Simulation summary

When Ga3 Zr4 in No. 191 is calculated with r2SCAN, the L* is 80, the CIELAB a* is -3, the CIE b* is 5 and the C* is 6.
We ran r2SCAN on N1 Ta3 Ti3 in No. 227 and found that its L* is 81, its CIELAB a* is 0.00, its CIE b* is 1 and its C* is 1.
When Cu2 Rh1 Zr3 in No. 65 is calculated with r2SCAN, the L* is 79, the CIELAB a* is 1, the CIE b* is 18 and the C* is 18.
When Eu1 Pd3 in No. 221 is calculated with r2SCAN, the L* is 72, the CIELAB a* is 1, the CIE b* is 4 and the C* is 4.
When Sr2Ni2In in Immm is calculated with r2SCAN, the L* is 79, the CIELAB a* is 2, the CIE b* is -1 and the C* is 2.
When Ag2 Ba2 Zn1 in No. 12 is calculated with r2SCAN, the L* is 84, the CIELAB a* is 1, the CIE b* is 5 and the C* is 5.
We ran r2SCAN on B1 Hf1 Ru3 in No. 221 and found that its L* is 72, its CIELAB a* is 2, its CIE b* is -8 and its C* is 8.
We ran r2SCAN on Ir2 La1 P1 Sn1 in No. 129 and found that its L* is 75, its CIELAB a* is -4, its CIE b* is 5 and its C* is 7.
We ran r2SCAN on Au3 Mg4 Pt2 in No. 12 and found that its L* is 85, its CIELAB a* is 2, its CIE b* is 8 and its C* is 8.
When Cu1 Sn1 Zn1 Zr1 in No. 47 is calculated with r2SCAN, the L* is 75, the CIELAB a* is -4, the CIE b* is 0.00 and the C* is 4.
When N1 O2 Zr8 in No. 164 is calculated with r2SCAN, the L* is 79, the CIELAB a* is -3, the CIE b* is 3 and the C* is 4.
When Ag2 Hg1 S2 Se2 Sn1 in No. 42 is calculated with r2SCAN+rVV10, the L* is 58, the CIELAB a* is -1, the CIE b* is 3 and the C* is 3.
We ran r2SCAN on Au1 C2 Sn1 Zr4 in No. 187 and found that its L* is 75, its CIELAB a* is -4, its CIE b* is 3 and its C* is 5.
We ran r2SCAN on Hf1 Ru2 Si1 in No. 63 and found that its L* is 77, its CIELAB a* is -1, its CIE b* is 2 and its C* is 2.
We ran r2SCAN on Cu3Au-type HfRh3 and found that its L* is 77, its CIELAB a* is 20, its CIE b* is 0.00 and its C* is 20.
When Zr2MnFe in Fm-3m is calculated with r2SCAN, the L* is 73, the CIELAB a* is 0.00, the CIE b* is -1 and the C* is 1.
We ran r2SCAN on IrB3 in P-6m2 and found that its L* is 68, its CIELAB a* is -2, its CIE b* is 16 and its C* is 17.
When CuHfSnS3 in Pmma is calculated with r2SCAN+rVV10, the L* is 62, the CIELAB a* is 4, the CIE b* is -9 and the C* is 10.
When Bi2 Rh1 Y1 in No. 139 is calculated with r2SCAN+rVV10, the L* is 78, the CIELAB a* is 1, the CIE b* is 1 and the C* is 1.
When Ag1 Ga4 Ir3 Sr2 in No. 115 is calculated with r2SCAN, the L* is 80, the CIELAB a* is 2, the CIE b* is 1 and the C* is 2.
When MgAu2ZnAl in P3m1 is calculated with r2SCAN, the L* is 79, the CIELAB a* is -1, the CIE b* is -4 and the C* is 4.
When C1 Ta2 Zn1 in No. 194 is calculated with r2SCAN, the L* is 77, the CIELAB a* is 0.00, the CIE b* is 10 and the C* is 10.
When C1 Fe6 Ge2 in No. 123 is calculated with r2SCAN, the L* is 76, the CIELAB a* is 2, the CIE b* is 2 and the C* is 3.
When Ga1 Rh1 Ti1 in No. 194 is calculated with r2SCAN, the L* is 80, the CIELAB a* is -1, the CIE b* is 3 and the C* is 3.